* TaN (P-62m): r2SCAN nearest neighbours (Ta–N) 2.04 Å
* triclinic Zn₁₃Rh₂ (P1̄): r2SCAN nearest neighbours (Zn–Zn) 2.49 Å, nearest neighbours (Rh–Zn) 2.55 Å
* trigonal PtKAtO₆ (P312): r2SCAN nearest neighbours (Pt–O) 1.99 Å, nearest neighbours (At–O) 2.05 Å, nearest neighbours (K–O) 2.73 Å
* SrNi3Ge2 (C2/m): r2SCAN nearest neighbours (Ni–Ge) 2.31 Å, nearest neighbours (Sr–Ge) 3.19 Å
* triclinic ZnAu₃Ag (P1̄): r2SCAN nearest neighbours (Au–Zn) 2.68 Å, nearest neighbours (Ag–Ag) 2.80 Å
* hexagonal Fe₂Gd₂I (P6₃/mmc): r2SCAN nearest neighbours (Fe–Fe) 2.36 Å, nearest neighbours (Gd–Fe) 2.92 Å, nearest neighbours (Gd–I) 3.42 Å
* hexagonal SnAg₅Mg₃ (P6₃/mcm): r2SCAN nearest neighbours (Mg–Ag) 2.63 Å, nearest neighbours (Ag–Ag) 2.89 Å, nearest neighbours (Sn–Sn) 2.89 Å
* tetragonal AlZn₃Rh₄ (P4/mmm): r2SCAN nearest neighbours (Rh–Al) 2.56 Å, nearest neighbours (Rh–Zn) 2.57 Å
* monoclinic Np₂PbCs₂Se₆ (C2/m): r²SCAN+rVV10 nearest neighbours (Np–Se) 2.84 Å, nearest neighbours (Pb–Se) 3.07 Å, nearest neighbours (Cs–Se) 3.59 Å
* IrPd3Pt12 (P4/mmm): r2SCAN nearest neighbours (Ir–Pt) 2.75 Å, nearest neighbours (Pt–Pt) 2.75 Å, nearest neighbours (Pd–Pt) 2.77 Å
* tetragonal ScCuCa₂O₃Se (P4/nmm): r2SCAN nearest neighbours (Sc–O) 1.97 Å, nearest neighbours (Ca–O) 2.18 Å, nearest neighbours (Cu–Se) 2.50 Å
* Chevrel-phase Mo₆CeSe₈: r2SCAN nearest neighbours (Mo–Se) 2.52 Å, nearest neighbours (Ce–Se) 2.90 Å
* hexagonal Ga₃Sc₁₀Sb₃ (P6̄2m): r2SCAN nearest neighbours (Sc–Ga) 2.80 Å, nearest neighbours (Sc–Sb) 2.84 Å, nearest neighbours (Sc–Sc) 2.86 Å
* triclinic C₂₈H₂₄HgN₂O₂S₂ (P1̄): r²SCAN+rVV10 nearest neighbours (N–H) 1.02 Å, nearest neighbours (H–C) 1.08 Å, nearest neighbours (C–O) 1.24 Å, nearest neighbours (C–C) 1.39 Å, nearest neighbours (C–S) 1.77 Å, nearest neighbours (Hg–S) 2.36 Å
* monoclinic Pt₄NiV (C2/m): r2SCAN nearest neighbours (Pt–Pt) 2.66 Å, nearest neighbours (Ni–Pt) 2.67 Å, nearest neighbours (V–Pt) 2.67 Å
* tetragonal YbEu₂AsCl₃ (P4/mmm): r²SCAN+rVV10 nearest neighbours (Eu–Cl) 2.88 Å, nearest neighbours (Yb–As) 2.88 Å
* orthorhombic GaAg₃ (Imm2): r2SCAN nearest neighbours (Ag–Ga) 2.78 Å
* rhombohedral LaTl₂CsCl₆ (R3): r²SCAN+rVV10 nearest neighbours (La–Cl) 2.78 Å, nearest neighbours (Tl–Cl) 3.12 Å, nearest neighbours (Cs–Cl) 3.34 Å
* monoclinic Au₄Ag₂Pt (C2/m): r2SCAN nearest neighbours (Pt–Au) 2.75 Å, nearest neighbours (Ag–Ag) 2.81 Å
* triclinic Cr₂Li₂Si₄O₁₁ (P1̄): r²SCAN+U nearest neighbours (Si–O) 1.58 Å, nearest neighbours (Cr–O) 1.98 Å, nearest neighbours (Li–O) 1.99 Å
* orthorhombic Zn₂Au₃Cu₃ (Immm): r2SCAN nearest neighbours (Au–Zn) 2.65 Å, nearest neighbours (Cu–Zn) 2.65 Å, nearest neighbours (Cu–Au) 2.70 Å
* orthorhombic ThEuF₆ (Cmme): r2SCAN nearest neighbours (Th–F) 2.25 Å, nearest neighbours (Eu–F) 2.45 Å
* monoclinic CrCeF₅ (C2/c): r²SCAN+U nearest neighbours (Cr–F) 1.96 Å, nearest neighbours (Ce–F) 2.29 Å
* tetragonal Ga₂RhTa (P4/mmm): r2SCAN nearest neighbours (Rh–Ga) 2.58 Å, nearest neighbours (Ta–Ga) 2.82 Å